* Zn2Nb2Se5 in P-3m1, no spin: r2SCAN+rVV10 formation energy from the elements -0.73 eV per atom
* ZnSn2As2 in I4_1/amd: r2SCAN+rVV10 net spin moment 0.00 Bohr magnetons per atom